Computed values

compound, space group, system, functional, surface energy σ [J/m^2]
CeTh2O6, "Immm, no. 71", "(001) slab, 5.8 Å film", DFT-r2SCAN, 1.47